Calculated properties

Compound, Symmetry, System, Method, Remark, Result
NbTaO5, #11, -, DFT-PBEsol, doubtful, directionally averaged hole effective mass (harmonic mean) 2.251 m0
Hg2BrI, #107, +1% biaxial strain in the (110) plane, DFT (LDA), -, directionally averaged hole effective mass (harmonic mean) 0.457 m0; strain energy 1.697 meV per atom; average of the two in-plane principal stresses (tension taken as positive) 0.870 GPa
Al3PAs2, #44, "-1.5% uniaxial strain along [010], other dimensions held", DFT-PBEsol, -, directionally averaged hole effective mass (harmonic mean) 0.279 m0; strain energy 2.349 meV per atom; uniaxial normal stress (compression negative) -2.199 GPa
CuLaOTe, #129, -, DFT-PBEsol, -, directionally averaged hole effective mass (harmonic mean) 0.399 m0
NbTaLi2O6, #146, -2% biaxial strain in the (0001) plane, DFT-PBEsol, -, directionally averaged hole effective mass (harmonic mean) 1.757 m0
Pb4SSeTe2, #25, +1.6% biaxial strain in the (001) plane, DFT-PBEsol, doubtful: the gap is so narrow that the bands may be inverted, directionally averaged hole effective mass (harmonic mean) 0.104 m0
Al2Ga3InN6, #8, +2% uniaxial strain along [010], DFT-PBE, -, directionally averaged hole effective mass (harmonic mean) 0.465 m0; strain energy 3.744 meV per atom; uniaxial normal stress (compression negative) 4.946 GPa
Ge2SSe, #11, -0.75% uniaxial strain along [010], rev-vdW-DF2, -, directionally averaged hole effective mass (harmonic mean) 0.484 m0; strain energy 0.237 meV per atom; uniaxial normal stress (compression negative) -0.446 GPa
HgCd5STe5, #8, -, DFT-PBE, doubtful: the gap is so narrow that the bands may be inverted, directionally averaged hole effective mass (harmonic mean) 0.086 m0
Au2In2SeS3, C2, -, r²SCAN+D3(BJ)-ATM, doubtful, directionally averaged hole effective mass (harmonic mean) 1.004 m0
TiSiO4, #4, on the lattice of SiGeO4, DFT-PBEsol, doubtful, directionally averaged hole effective mass (harmonic mean) 2.832 m0
Sn2ZrPb3O9, #123, -, DFT (LDA), -, directionally averaged hole effective mass (harmonic mean) 1.624 m0
Na3Cl2I, P-6m2, -, DFT-PBE, -, directionally averaged hole effective mass (harmonic mean) 0.623 m0
delafossite CuYO2, #166, at 1.5 GPa, mBJ, doubtful, directionally averaged hole effective mass (harmonic mean) 3.131 m0
phenacite-type Ge3N4, -, -, r²SCAN+D3(BJ), doubtful, directionally averaged hole effective mass (harmonic mean) 6.225 m0
Zn4CdS4Se, #160, -, DFT-PBEsol, -, directionally averaged hole effective mass (harmonic mean) 0.327 m0
PTaF8, #65, at 1.5 GPa, PBE+D3(BJ), -, directionally averaged hole effective mass (harmonic mean) 1.679 m0
Li2O, #225, -, DFT (LDA), -, directionally averaged hole effective mass (harmonic mean) 1.342 m0
Cu2InGaO4, P-3m1, -, RPBE, doubtful, directionally averaged hole effective mass (harmonic mean) 3.211 m0
Pb2ZrTiO6, P4/mmm, at 2.5 GPa, DFT-PBEsol, -, directionally averaged hole effective mass (harmonic mean) 0.416 m0
TaLuO4, #65, -, DFT-PBEsol, -, directionally averaged hole effective mass (harmonic mean) 2.179 m0; Hill shear modulus 90.81 GPa; E_Hill 236.8 GPa
AlScO3, #146, R3 order with 62% unlike pairs, DFT-PBE, doubtful, directionally averaged hole effective mass (harmonic mean) 1.335 m0
ZnCd3S3Se, #6, -, DFT-r2SCAN, -, directionally averaged hole effective mass (harmonic mean) 0.407 m0
Al4Se3S, #156, -, PBE+D3(BJ), -, directionally averaged hole effective mass (harmonic mean) 0.466 m0